Simulation summary

We ran r2SCAN+rVV10 on Cs2Lu7CCl18 [R-3] and found that its shortest Lu–C bond length is 2.47 Å, its shortest Lu–Cl bond length is 2.57 Å and its shortest Cs–Cl bond length is 3.62 Å.